DFT results

A Cd antisite on the Te site (CdTe) in BeCd₃Te₄ (space group P-43m) was studied in r2SCAN+rVV10 with HSE06 band edges, where its transition level ε(2+/1+) measured from the VBM equals 0.78 eV, its transition level ε(2+/1+) measured down from the CBM equals 1.32 eV, its transition level ε(1+/0) measured from the VBM equals 0.83 eV, its transition level ε(1+/0) measured down from the CBM equals 1.26 eV, its transition level ε(0/1-) measured from the VBM equals 1.64 eV and its transition level ε(0/1-) measured down from the CBM equals 0.46 eV.
Within r2SCAN with HSE06 band edges, O-site C (CO) in Cu₂O₄Sr (space group I4₁/a) (remark: further charges may be stable) is found to have a number of unpaired electrons in the +1 charge state of 1.